{"formula": "SrSbAsO6", "sg": "P312", "xc": "r2SCAN+rVV10", "E_form [eV/atom]": -2.1}
{"formula": "Sc-Ru-Co compound Sc6Ru5Co", "sg": "Immm, #71", "case": "(001) facet, thickness t = 13.4 Å", "xc": "HSE06", "remark": "doubtful: it includes the strain energy of another functional's geometry", "surface energy per unit area [J m⁻²]": 2.1}